{"compound": "a-In–Ga–Zn–O with cation ratio In:Ga:Zn = 3:1:1", "system": "In atom (bonded to 6 O; 3.45 Å from the defect) at an O vacancy (charge +2; the missing O was bonded to 3 In and 1 Zn; nearest metals In at 2.2 Å, In at 2.4 Å, Zn at 2.7 Å, In at 2.7 Å and Zn at 2.9 Å)", "method": "r²SCAN", "remark": "such values missed their lab check, which had only other elements; a learned potential made the glass", "¹¹⁵In nuclear quadrupole coupling constant (C_Q) [MHz]": -121, "electric-field-gradient (EFG) asymmetry η": 0.45}
{"compound": "amorphous In-Zn oxide (In:Zn = 5:1)", "system": "In atom (bonded to 5 O; 3.66 Å from the defect) at an O vacancy (charge +2; the missing O was bonded to 3 In; nearest metals In at 2.3 Å, In at 2.5 Å, In at 2.8 Å, In at 3.2 Å and In at 3.2 Å)", "method": "HSE06 on r2SCAN geometries", "remark": "such values missed their lab check, which had only other elements; a learned potential made the glass", "¹¹⁵In nuclear quadrupole coupling constant (C_Q) [MHz]": 231}
{"compound": "amorphous indium-gallium oxide (3:1 In:Ga)", "system": "In atom (bonded to 5 O; to 6 O without the defect; 3.92 Å from the defect) at an O vacancy holding one H (charge -1; as H on metal; the missing O was bonded to 2 In and 2 Ga; nearest metals Ga at 1.8 Å, In at 2.3 Å, In at 2.6 Å, Ga at 3.4 Å and Ga at 3.5 Å)", "method": "r²SCAN", "remark": "such values missed their lab check, which had only other elements; a learned potential made the glass; the structure isn't a minimum in HSE06; it may ionize in a larger cell; metals trap two of the electrons, and in HSE06 such forms are almost never as stable as charge +1; includes a lasting rearrangement of the glass", "¹¹⁵In nuclear quadrupole coupling constant (C_Q) [MHz]": 290, "electric-field-gradient (EFG) asymmetry η": 0.31}
{"compound": "amorphous indium-gallium oxide (1:1 In:Ga)", "system": "In atom (bonded to 5 O; 3.81 Å from the defect) at interstitial H (charge -1; as a hydroxyl; nearest metals In at 2.4 Å, Ga at 2.4 Å, Ga at 2.5 Å, Ga at 2.8 Å and Ga at 3.1 Å)", "method": "HSE06 on r2SCAN geometries", "remark": "such values missed their lab check, which had only other elements; a learned potential made the glass; it may ionize in a larger cell; metals trap two of the electrons, and in HSE06 such forms are almost never as stable as charge +1", "¹¹⁵In nuclear quadrupole coupling constant (C_Q) [MHz]": 148}
{"compound": "amorphous-phase In2O3", "system": "In atom (bonded to 5 O and 1 H; to 6 O without the defect; 2.17 Å from the defect) at an O vacancy holding two H (charge 0; as two H on metals; the missing O was bonded to 4 In; nearest metals In at 2.0 Å, In at 2.2 Å, In at 2.3 Å, In at 2.4 Å and In at 3.3 Å)", "method": "r²SCAN", "remark": "such values missed their lab check, which had only other elements; a learned potential made the glass", "¹¹⁵In nuclear quadrupole coupling constant (C_Q) [MHz]": 190, "electric-field-gradient (EFG) asymmetry η": 0.70}
{"compound": "amorphous In-Zn oxide (In:Zn = 2:1)", "system": "In atom (bonded to 6 O; 3.83 Å from the defect) at an O vacancy (charge +2; the missing O was bonded to 1 In and 3 Zn; nearest metals Zn at 1.9 Å, Zn at 2.3 Å, Zn at 2.4 Å, In at 2.5 Å and In at 3.3 Å)", "method": "r²SCAN", "remark": "such values missed their lab check, which had only other elements; a learned potential made the glass; the sign means little, as η is near 1", "¹¹⁵In nuclear quadrupole coupling constant (C_Q) [MHz]": -291, "electric-field-gradient (EFG) asymmetry η": 0.91}
{"compound": "a-In–Ga–Zn–O with cation ratio In:Ga:Zn = 2:1:1", "system": "In atom (bonded to 5 O; 3.45 Å from the defect) at an O vacancy with one H 2.9 Å away (charge -1; as H on metal; the missing O was bonded to 2 In, 1 Ga and 1 Zn; the metals nearest to the vacant site are Ga at 1.6 Å, In at 1.9 Å, Zn at 2.3 Å, In at 2.3 Å and Zn at 3.0 Å)", "method": "HSE06 on r2SCAN geometries", "remark": "such values missed their lab check, which had only other elements; a learned potential made the glass; it may ionize in a larger cell; metals trap two of the electrons, and in HSE06 such forms are almost never as stable as charge +1", "¹¹⁵In nuclear quadrupole coupling constant (C_Q) [MHz]": 265}
{"compound": "a-In–Ga–Zn–O with cation ratio In:Ga:Zn = 1:1:2", "system": "In atom (with a share of the trapped electrons; neighbours O at 2.13, 2.18, 2.31, 2.39 and 2.46 Å; nearest metal Zn at 2.77 Å; 3.63 Å from the defect) at interstitial H (charge -1; as a hydroxyl; nearest metals Zn at 2.4 Å, Zn at 2.4 Å, Zn at 2.5 Å, Zn at 2.8 Å and In at 2.9 Å)", "method": "r²SCAN", "remark": "such values missed their lab check, which had only other elements; a learned potential made the glass; it may ionize in a larger cell; metals trap two of the electrons, and in HSE06 such forms are almost never as stable as charge +1; includes a lasting rearrangement of the glass", "¹¹⁵In nuclear quadrupole coupling constant (C_Q) [MHz]": -272, "electric-field-gradient (EFG) asymmetry η": 0.50}